DFT results

[GGA-PBEsol] CoNi2Ag3 [Cm]: ρ = 10.04 g cm⁻³, average nearest-neighbour interatomic distance = 2.498 Å, lattice parameter a = 7.065 Å, lattice parameter b = 4.456 Å, lattice parameter c = 5.293 Å, interaxial angle β in the conventional cell = 97.13 degrees
[rev-vdW-DF2] MgCuO₂ [P4mm]: ρ = 4.901 g cm⁻³, average nearest-neighbour interatomic distance = 1.988 Å, lattice parameter a = 3.764 Å, lattice parameter c = 2.867 Å, average distance from the Cu site to its 4 nearest neighbors = 1.883 Å
[GGA-PBE] SeO2 [P42/mnm]: ρ = 5.059 g cm⁻³, average nearest-neighbour interatomic distance = 2.058 Å, lattice parameter a = 4.806 Å, lattice parameter c = 3.153 Å, average distance from the Se site to its 6 nearest neighbors = 2.066 Å; vs experiment: SeO2 (selenolite, P42/mbc): density 4.16 g/cm³ (calculated from X-ray cell)
[GGA-PBE] CuGaSeTe [P4/mmm]: ρ = 6.731 g cm⁻³, average nearest-neighbour interatomic distance = 2.739 Å, lattice parameter a = 3.874 Å, lattice parameter c = 5.586 Å, average distance from the Cu site to its 6 nearest neighbors = 2.757 Å